Computed values

hexagonal CrTaC₂ [P6̄m2], (112̄0) slab, t_film = 5.4 Å by PBE (remark: doubtful) -> density of states within about 0.2 eV of the Fermi level 0.696 states/eV per atom
orthorhombic TiZrSi₂ [Pmn2₁], (1 0 0) slab, t_film = 7.4 Å by WC -> density of states within about 0.2 eV of the Fermi level 0.600 states/eV per atom
orthorhombic titanium monoselenide [Pnma], (1 0 0) slab, t_film = 9.6 Å by PBE -> density of states within about 0.2 eV of the Fermi level 0.768 states/eV per atom
tetragonal FeLaSi [P4/nmm], (1 0 0) slab, t_film = 10.1 Å by PBE (remark: doubtful) -> density of states within about 0.2 eV of the Fermi level 1.173 states/eV per atom
orthorhombic NiTiSi₂ [Pmn2₁], (1 0 0) slab, t_film = 7.6 Å by RPBE -> density of states within about 0.2 eV of the Fermi level 0.458 states/eV per atom
hexagonal TiZrGe₂ [P6̄m2] by PBE -> density of states within about 0.2 eV of the Fermi level 0.229 states/eV per atom, mean Fermi velocity 3.736 10⁵ m/s
PtTiSi₂, film, in (010) orientation,, ≈9-Å-thick layer with the outermost Si substituted by Al, indices in the ordered crystal's lattice basis by r2SCAN -> density of states within about 0.2 eV of the Fermi level 0.543 states/eV per atom
tr3-calcium disilicide, (101̄1) slab, t_film = 6.5 Å by r2SCAN -> density of states within about 0.2 eV of the Fermi level 0.406 states/eV per atom
tetragonal iron selenide [P4/nmm] by LDA (remark: doubtful) -> density of states within about 0.2 eV of the Fermi level 0.736 states/eV per atom, mean Fermi velocity 2.484 10⁵ m/s
monoclinic Zr₂HfN₃ [C2/m], (0 1 0) slab, t_film = 14.4 Å by r2SCAN -> density of states within about 0.2 eV of the Fermi level 0.345 states/eV per atom
YGaPb [P-62m], (10-10) surface, 13.3 Å film by PBEsol (remark: doubtful) -> density of states within about 0.2 eV of the Fermi level 0.664 states/eV per atom
orthorhombic Ti₄ZrN₅ [Immm], (0 0 1) slab, t_film = 7.6 Å by PBEsol -> density of states within about 0.2 eV of the Fermi level 0.535 states/eV per atom
vanadium dioxide, film, in (100) orientation,, about 9 Å thick, with selenium in place of the outermost oxygen by optB86b-vdW -> density of states within about 0.2 eV of the Fermi level 0.464 states/eV per atom, spin polarisation near the Fermi level 72.82 %, largest spin moment on one atom 1.439 μB
monoclinic TiHfSi₂ [P2₁/m], (1 1 0) slab, t_film = 6.0 Å by PBE -> density of states within about 0.2 eV of the Fermi level 0.790 states/eV per atom
Ni2B [I4/mcm], (101) surface, 4.8 Å film by vdW-DF-cx -> density of states within about 0.2 eV of the Fermi level 0.515 states/eV per atom
gold, film, in (001) orientation,, about 10 Å thick, with platinum in place of the outermost gold by PBE (remark: doubtful) -> density of states within about 0.2 eV of the Fermi level 0.937 states/eV per atom
orthorhombic ZnNiLaSi [Cmmm], (1 0 0) slab, t_film = 8.3 Å by PBE -> density of states within about 0.2 eV of the Fermi level 0.621 states/eV per atom
bct tin [I4/mmm], (1 1 0) slab, t_film = 10.3 Å by PBE+SOC (remark: doubtful) -> density of states within about 0.2 eV of the Fermi level 0.506 states/eV per atom
FePd [R-3m], (11-20) surface, 4.1 Å film by PBE -> density of states within about 0.2 eV of the Fermi level 1.039 states/eV per atom, spin polarisation near the Fermi level -62.67 %, largest spin moment on one atom 3.039 μB
Cr3NiSb4 [P-3m1], (10-10) surface, 10.3 Å film by PBEsol -> density of states within about 0.2 eV of the Fermi level 0.613 states/eV per atom, spin polarisation near the Fermi level 7.56 %, largest spin moment on one atom 3.073 μB
monoclinic Sn₄Ni₃ [C2/m], (0 0 1) slab, t_film = 5.1 Å by PBE -> density of states within about 0.2 eV of the Fermi level 0.809 states/eV per atom
trigonal NiCo₂Si₆ [P3̄m1] by PBE -> density of states within about 0.2 eV of the Fermi level 0.239 states/eV per atom
TiW [Cmmm], (100) surface, 7.9 Å film by PBEsol -> density of states within about 0.2 eV of the Fermi level 1.257 states/eV per atom
trigonal vanadium diselenide [P3̄m1] by r2SCAN (remark: not the ground state) -> density of states within about 0.2 eV of the Fermi level 0.432 states/eV per atom, mean Fermi velocity 2.576 10⁵ m/s, spin polarisation near the Fermi level 49.86 %, largest spin moment on one atom 1.197 μB